| formula | symmetry | system | method | remark | result |
|---|---|---|---|---|---|
| wurtzite AlN | P63mc | C on N's site next to C on N's site, charge -1, spin 1/2, about Cs symmetry, nucleus: Al with 2 N at 1.89 Å and 2 C at 1.94 to 1.97 Å, 1.97 Å from the atom with the most spin | HSE06 | the isotropic part lacks core polarization | ²⁷Al isotropic hyperfine coupling constant -63.6 MHz; ²⁷Al dipolar hyperfine coupling b (A<sub>∥</sub> = a<sub>iso</sub> + 2b) 13.9 MHz |
| dimerized Si(100) slab (2×1 reconstruction, one terminal H per dimer atom) | - | band of the antisymmetric B-H stretch of BH2 bonded to B (one mode per cell) at the reacting site after the step Si-H* + B2H6 → Si-B2H5* + H2, 1.2 nm² cell | PBEsol | not checked against measurements; the product may have lower forms; rough, from few k-points | absolute IR intensity A per cell (E ∥ surface, both directions summed) 15 km/mol |
| polar orthorhombic (Pca21) HfO2 with Sr on 3.12% of the cation sites, compensating vacancies on 1.56% of the O sites and uncompensated vacancies on 3.12% of the O sites | - | stress-free, one quasi-random Hf31SrO61 cell, uniform polarization reversal with the polar and spacer layers swapping roles | LDA | not checked against measurements | energy barrier to polarisation reversal, ΔE<sub>b</sub> 69.3 meV per formula unit; energy of the switched state relative to the initial state, with the dopant sites unchanged 34.5 meV per formula unit; P<sub>sp</sub> (half the switching charge along c) 51.3 μC/cm2 |
| hydroxylated α-Al<sub>2</sub>O<sub>3</sub>(0001) with 15.3 bridging OH/nm² | - | reaction O-AlEt2* + O3 → O-AlEt(CH2CH2-OOOH)* (oxidant's insertion; following O-H* + AlEt3 → O-AlEt2* + C2H6; the grafted Al is bonded to one O and one OH of the surface), 1.37 nm² cell | transition-state theory on rev-vdW-DF2//r2SCAN+rVV10 | not checked against measurements; a barrierless path may exist; a lower path may exist; its electronic state is in doubt; one determinant describes ozone poorly | log10 of the surface reaction rate constant in s⁻¹, starting from the adsorbed state, at 100 °C 10.0; log10 of the surface reaction rate constant in s⁻¹, starting from the adsorbed state, at 200 °C 10.3; log10 of the surface reaction rate constant in s⁻¹, starting from the adsorbed state, at 300 °C 10.6; log10 of the surface reaction rate constant in s⁻¹, starting from the adsorbed state, at 400 °C 10.8 |
| Al | Fm-3m | randomly placed Nb atoms on Al sites, 2.9 per 100 lattice sites | PBEsol | - | typical spacing from one niobium atom to the closest other niobium atom 4.41 Å; typical shortest Nb–Al distance for each Nb atom 2.79 Å; typical spacing from one aluminum atom to the closest other aluminum atom 2.81 Å |
| titanium silicon carbide | P6<sub>3</sub>/mmc | Re<sub>Si</sub> center | r2SCAN | - | Bader charge on Re -1.21 e; magnetic moment on the Re atom 0 Bohr magnetons; trace of the relaxation volume tensor 5.9 Å³; shortest Re-Ti interatomic distance 2.75 Å; shortest Re-Si interatomic distance 2.75 Å |
| monoclinic hafnium oxide | - | (F<sub>i</sub> + Ti<sub>Hf</sub>) complex, charge -2, spin 1/2, about C1 symmetry, nucleus: Hf with 7 O at 2.02 to 2.27 Å, 3.34 Å from the atom with the most spin | HSE06 | hardly checked against measurements for such a metal; the isotropic part lacks core polarization | ¹⁷⁷Hf HFC principal value A<sub>ii</sub> (lowest in magnitude) 3.94 MHz; ¹⁷⁷Hf HFC principal value A<sub>ii</sub> (second largest in magnitude) 4.25 MHz; ¹⁷⁷Hf principal hyperfine coupling constant (largest in magnitude) 4.49 MHz |
| m-zirconia | - | (Ti<sub>Zr</sub> + Sc<sub>Zr</sub>) complex, charge 0, spin 1/2, about C1 symmetry, nucleus: Zr with 7 O at 2.04 to 2.26 Å, 2.18 Å from the atom with the most spin | HSE06 | a lower, rearranged state exists; the isotropic part is numerically unsure by about 3 MHz; the isotropic part lacks core polarization | ⁹¹Zr hyperfine interaction tensor eigenvalue closest to zero 9.57 MHz; intermediate-magnitude principal value of the ⁹¹Zr hyperfine tensor 10.1 MHz; A(⁹¹Zr) principal value (largest in magnitude) 11.2 MHz |
| cobalt disilicide | Fm-3m | randomly distributed Cl_Co substitutional defects, 2.9 per 100 lattice sites, or 9% of the Co sites | r2SCAN on PBEsol geometries | many defects may have changed form on relaxing | approximate relative contribution of cobalt to the PDOS at E<sub>F</sub> 72 %; approximate relative contribution of silicon to the PDOS at E<sub>F</sub> 26 %; approximate relative contribution of chlorine to the PDOS at E<sub>F</sub> 2 % |
| one Zn atom on suspended single-layer 1H-WSe<sub>2</sub> with a vacancy cluster of one W plus three nearest-neighbour Se atoms, cut from the top face | - | - | rev-vdW-DF2 on r2SCAN+rVV10 geometries | not checked against measurements; leaving the opening costs more | permeation barrier through the sheet from the upper side, relative to the adsorption site where the atom lands 0.36 eV; out-of-plane diffusion barrier across the sheet from the bottom side, from the landing site 0.19 eV |
| amorphous InGaZnO<sub>4</sub> surface carrying 6.9 × 10¹⁴ OH/cm² | - | band of the antisymmetric C-H stretch of CH3 bonded to Si (the lower in wavenumber of 2 such; one mode per cell) at the reacting site after the step O-H* + O-SiMe2(NMe2)* → (O)2SiMe2* + HNMe2 (earlier: SiMe2(NMe2)2 binds at O-H and loses NMe2 as HNMe2), 1.2 nm² cell | r2SCAN+rVV10 | one small patch, and a learned potential made the glass; the product may have lower forms | avg. bond length (stretching bonds) 1.098 Å; bond-projected interatomic force constant in Cartesian coordinates 29.2 eV/Å² |
| scission of surface-bound Al(C<sub>2</sub>H<sub>5</sub>)<sub>2</sub>Cl into surface-bound Al(C<sub>2</sub>H<sub>5</sub>)Cl and C<sub>2</sub>H<sub>5</sub> on the Al/Ru termination of RuAl(110) | - | - | rev-vdW-DF2 | - | aluminum-carbon distance in the activated complex (bond being broken) 2.36 Å; ν‡ (magnitude of the imaginary frequency, fixed slab) 97 cm⁻¹; total net Bader charge of the adsorbed species in the TS geometry 0.15 e; ΔZPE‡ (forward) -0.01 eV |
| Si2CN4 | Aea2 | vanadium (V, which isn't a vacancy) on C's site | r2SCAN with HSE06 band edges | less sure for a partly filled d or f shell; the host's gap may be too narrow; this method missed its lab check | (+1/0) charge transition level above the VBM 2.48 eV; (+1/0) charge transition level below the CBM 3.29 eV; (0/-1) charge transition level above the VBM 3.78 eV; (0/-1) charge transition level below the CBM 1.99 eV; (-1/-2) charge transition level above the VBM 4.05 eV; (-1/-2) charge transition level below the CBM 1.72 eV |
| gas-phase reaction Ru(C2H5)Cp(CO)2 + SiH(OSiH3)3 → RuH(C2H5)(CO)2 + Si(OSiH3)3(cyclo[CHCHCHCHCH]) | - | second reactant: a molecular model of a hydride; surface modeled: silica | ωB97M-V//ωB97X-D3(BJ) | not checked against measurements | ΔH‡(298 K) relative to separated reactants on the singlet surface 177.3 kJ/mol |
| wurtzite gallium nitride | - | Ir<sub>i</sub> center, charge 0, spin 1/2, about Cs symmetry, nucleus: Ir with 3 N at 1.99 to 2.44 Å and 5 Ga at 2.21 to 2.58 Å, part of the defect and with the most spin | HSE06 | transition-metal guests' couplings missed their lab check; the orbital term is left out, and may be large; the isotropic part lacks core polarization; in a test radical the isotropic part was over 25% off the all-electron value | anisotropic ¹⁹³Ir hyperfine constant b (A∥ = a + 2b) -17.3 MHz |
| breaking of the Ga-Sb bond in a cluster model of GaSb, Ga(OH)<sub>2</sub>(H<sub>2</sub>O)-SbH<sub>2</sub>, on reaction with HBr in the aqueous phase | - | 3 further explicit waters, etchant at 1 mol/L, its parts already together, a path on which the metal first binds the new group | LC-ωPBE-D3(BJ)/SMD//B3LYP-D4 | this method missed its lab check; includes the metal's uptake of water; the metal may hold too few waters | Gibbs energy ΔG of the post-reactive complex relative to the reactants at infinite separation (25 °C) -27.8 kJ/mol |
| a-C:H (36 at.% H, C<sub>96</sub>H<sub>54</sub>) | - | reaction C=C + NH3 → C(NH2)-CH of one molecule with one C=C bond, at one 1.35 Å bond picked for a low transition state and for a low product, with the attacked C bonded to 1 H and 2 C, and the double bond's other C to 1 H and 2 C at angles of 118° and 126° to the bond | PBE0-D3(BJ) on r2SCAN+rVV10 geometries | barely checked against measurements; the glass is a bond-switching model; probably about 0.2 eV too low, to judge by coupled cluster on molecules | relative TS energy ΔE<sub>TS</sub> (w.r.t. the gas-phase reactant and guest-free glass) 1.65 eV; E<sub>a</sub> (from the molecule's lowest state next to the bond) 2.06 eV |
| amorphous Ga<sub>2</sub>O<sub>3</sub> | - | O atom (bonded to 3 Ga at 1.84 to 2.03 Å), defect-free, quenched sample 7 | HSE06 on r2SCAN geometries | such values missed their lab check; a learned potential made the glass | nuclear quadrupole coupling constant C_Q of ¹⁷O 5.48 MHz |
| a 2-atom Pd cluster on bare GaAs(110) | - | lowest form found, unreacted with the surface | rev-vdW-DF2 | the same calculation in r2SCAN+rVV10 missed its lab check; an atom lies within the surface | −E<sub>form</sub> per atom of the adsorbed cluster, relative to isolated adatoms (positive = stable) -0.11 eV; reaction energy for cluster(N) → cluster(N−1) + isolated adatom, all adsorbed -0.22 eV; E<sub>form</sub> per atom (vs. bulk metal) 0.55 eV; E<sub>b</sub>/n relative to isolated gas-phase atoms (positive = bound) 3.47 eV |
| Si vacancy near the interface of nitrided SiO<sub>2</sub> on the polar faces of 4H-SiC | - | 0.6 Å into the 4H-SiC from interface 1, the Si face, (0001), of 4H-SiC against nitrided SiO2, at a site bonded to 3 C + 1 N | HSE06 | one site in one model | total spin magnetic moment (q = -2) 2 Bohr magnetons; d<sub>min</sub>(C–C) across the vacancy, q = -2 3.29 Å; largest local magnetic moment by Hirshfeld analysis, on C, charge state -2 0.52 Bohr magnetons |
| the gas-phase protolysis MoF5 + (CH3)2NNH2 → Mo(CH3N(CH3)NH)F4 + HF | - | - | ωB97X-D3(BJ) | - | entropy of activation at 298 K with respect to the free reactants (doublet channel, 1 bar standard state) -205.8 J/(mol K); ZPVE term in the enthalpy barrier for the doublet channel with respect to infinitely separated reactants -0.8 kJ/mol |
| cubic diamond (carbon) | - | (S<sub>C</sub> + Ge<sub>C</sub>) complex, charge -1, spin 1/2, about Cs symmetry, nucleus: Ge with 3 C at 1.77 to 1.78 Å and 1 S at 1.98 Å, part of the defect, 2.71 Å from the atom with the most spin | r2SCAN on HSE06 geometries | the isotropic part lacks core polarization | a<sub>iso</sub>(⁷³Ge) -15.7 MHz; uniaxial part (A∥ − A<sub>iso</sub>)/2 of the Ge-73 hyperfine tensor -0.35 MHz |
| clean (110) surface of tantalum | - | Mo atom (bonded to 4 Ta of the surface) of reacted MoCl5 (split into Mo (on Ta) and 5 × Cl (on Ta)), coverage 0.81 per nm² | r2SCAN ΔSCF on r2SCAN+rVV10 geometries | its lab check passed, but had no case like this; its calibration, in a metal, may not carry over; other products may be lower; less sure for a transition metal in a compound | Mo 3d5/2 core-level binding energy (CLBE, Fermi-level reference, aligned to one measured peak) 226.66 eV |
| amorphous InGaZnO_x (In/Ga/Zn molar ratio 2/1/3) | - | O atom (bonded to 3 In and 1 Zn; 3.31 Å from the defect) at an O vacancy (charge 0; the missing O was bonded to 3 In and 1 Zn; nearest metals In at 1.7 Å, Zn at 1.9 Å, In at 2.5 Å, In at 2.6 Å and In at 3.2 Å) | LAK on r2SCAN geometries | such values missed their lab check; a learned potential made the glass; includes a lasting rearrangement of the glass | nuclear quadrupole coupling constant C_Q of ¹⁷O 1.42 MHz |